First-principles data

Within r2SCAN+rVV10, cerium-doped HfO₂ in the polar Pca2_1 phase, Ce on 6.25% of cation sites (clamped to the polar phase's (111) plane at +1% biaxial strain, in its own lowest orientation, one quasi-random Hf30Ce2O64 cell) is found to have a volume per cation site of 34.03 Å³ and a mean in-plane stress (positive if tensile) of 4.0 GPa.

AlN in the B4 (wurtzite) structure ((0001) film at +1% biaxial strain) was studied in r2SCAN+rVV10, where its volume per cation site equals 21.04 Å³, its c/a ratio equals 1.577, its mean internal parameter u equals 0.3844 and its mean in-plane stress (positive if tensile) equals 4.7 GPa.

Within r2SCAN+rVV10, B-doped wurtzite Al₀.₇₅Sc₀.₂₅N with B on 8.33% of cation sites ((0001) film at -2% biaxial strain, one quasi-random Al32Sc12B4N48 cell, uniform polarization reversal through the layered hexagonal structure) is found to have a volume per cation site (at the transition state) of 20.04 Å³, a c/a ratio (at the transition state) of 1.492 and a calculated band gap (at the transition state) of 2.39 eV.

B3-type GaN with cation-site occupancies of 8.33% Mg and 8.33% Zr (stress-free, one quasi-random Ga40Mg4Zr4N48 cell) was studied in r2SCAN+rVV10, where its volume per cation site equals 23.51 Å³.

antipolar o-ZrO₂ (Pbca) with 6.25% Sc cation substitution compensated by 1.56% vacancies on the O sublattice (clamped to the polar phase's (001) plane at +1% biaxial strain, in its own lowest orientation, one quasi-random Zr30Sc2O63 cell) was studied in r2SCAN+rVV10, where its volume per cation site equals 33.94 Å³ and its mean in-plane stress (positive if tensile) equals 2.9 GPa.

the polar Pca2₁ phase of Hf₀.₅Zr₀.₅O₂ with 6.25 cat.% Ga and compensating vacancies on 1.56% of O sites ((001) film at -3% biaxial strain, one quasi-random Hf15Zr15Ga2O63 cell) was studied in r2SCAN+rVV10, where its volume per cation site equals 31.99 Å³, its mean polar displacement of the anions from their fluorite sites equals 0.269 Å and its mean in-plane stress (positive if tensile) equals -14.8 GPa.

Within r2SCAN+rVV10, Sc-doped wurtzite AlN with Sc on 27.1% of cation sites ((0001) film at 0% biaxial strain, one quasi-random Al35Sc13N48 cell, uniform polarization reversal through the layered hexagonal structure) is found to have a volume per cation site (at the transition state) of 20.17 Å³, a c/a ratio (at the transition state) of 1.384 and a calculated band gap (at the transition state) of 1.98 eV.

Within r2SCAN+rVV10, Ga-doped wurtzite Al₀.₈₃Sc₀.₁₇N with Ga on 33.3% of cation sites (stress-free, one quasi-random Al24Ga16Sc8N48 cell, lowest unconstrained path found for polarization reversal in 48 formula units) is found to have a volume per cation site (at the transition state) of 22.96 Å³, a c/a ratio (at the transition state) of 1.593 and a calculated band gap (at the transition state) of 3.25 eV.

Ca-Ti co-doped wurtzite AlN with 8.33% Ca and 8.33% Ti on the cation sites (stress-free, one quasi-random Al40Ca4Ti4N48 cell) was studied in r2SCAN+rVV10, where its volume per cation site equals 21.98 Å³, its c/a ratio equals 1.579 and its mean internal parameter u equals 0.3855.

antipolar o-HfO₂ (Pbca) with Ti substituted at 3.12% of the cation sites (stress-free, one quasi-random Hf31TiO64 cell) was studied in r2SCAN+rVV10, where its volume per cation site equals 32.71 Å³.

t-ZrO₂:La (P42/nmc) with 12.5% La on the cation sublattice and 3.12% charge-compensating V_O on the O sublattice (clamped to the polar phase's (111) plane at -2% biaxial strain, in its own lowest orientation, one quasi-random Zr28La4O62 cell) was studied in r2SCAN+rVV10 (remark: the tetragonal cell is distorted, and is tetragonal only on average), where its volume per cation site equals 34.58 Å³ and its mean in-plane stress (positive if tensile) equals -2.6 GPa.

Within r2SCAN+rVV10, polar orthorhombic HfO₂ (space group Pca2_1) with 3.12% of the cations replaced by Lu and 3.12% by Nb (stress-free, one quasi-random Hf30LuNbO64 cell) is found to have a volume per cation site of 33.15 Å³ and a mean polar displacement of the anions from their fluorite sites of 0.287 Å.

Within r2SCAN+rVV10, antipolar o-HfO₂ (Pbca) with 6.25% Gd cation substitution compensated by 1.56% vacancies on the O sublattice (stress-free, one quasi-random Hf30Gd2O63 cell) is found to have a volume per cation site of 33.41 Å³.

tetragonal (P42/nmc) HfO2 with Nd on 6.25% of the cation sites and compensating vacancies on 1.56% of the O sites (clamped to the polar phase's (001) plane at -2% biaxial strain, in its own lowest orientation, one quasi-random Hf30Nd2O63 cell) was studied in r2SCAN+rVV10 (remark: the tetragonal cell is distorted, and is tetragonal only on average), where its volume per cation site equals 32.80 Å³ and its mean in-plane stress (positive if tensile) equals -8.1 GPa.

Within r2SCAN+rVV10, B3-type GaN with cation-site occupancies of 4.17% Li and 8.33% Zr (stress-free, one quasi-random Ga42Zr4Li2N48 cell) is found to have a volume per cation site of 23.33 Å³.

Within r2SCAN+rVV10, Lu-doped wurtzite AlN with Lu on 33.3% of cation sites ((0001) film at -2% biaxial strain, one quasi-random Al32Lu16N48 cell, uniform polarization reversal through the layered hexagonal structure) is found to have a volume per cation site (at the transition state) of 22.31 Å³, a c/a ratio (at the transition state) of 1.507 and a calculated band gap (at the transition state) of 2.17 eV.